DFT results

PET-OMat-S (machine-learned potential) predicts that tetragonal titanium molybdenum nitride (TiMoN) in I41md (remark: without LO-TO splitting) has a highest-frequency Γ mode without LO–TO splitting of 612 1/cm.